DFT results

Ge7S8Tl2 (space group P2_1/c) | HSE06 hybrid DFT | theoretical min. direct gap: 1.17 eV